DFT results

| formula | space group | case | functional | result |
|---|---|---|---|---|
| Sr2RhPd3Ga4 | P-4m2 | - | r2SCAN meta-GGA | volume-specific absorption cross-section σ_abs/V of a small sphere in H₂O (400–700 nm) 29 μm²/μm³; volume-specific absorption cross-section σ_abs/V of a small sphere in H₂O (700–1350 nm) 4.2 μm²/μm³ |
| URuH₅ | Immm, No. 71 | 99Ru Mössbauer effect | r2SCAN meta-GGA | ruthenium isomer shift referenced to metallic ruthenium -0.11 mm/s; Mössbauer quadrupole coupling of ruthenium 1.36 mm/s; Vzz at the Ru nucleus 17.5 ×10²¹ V/m²; EFG asymmetry parameter η at the Ru site 0.16 |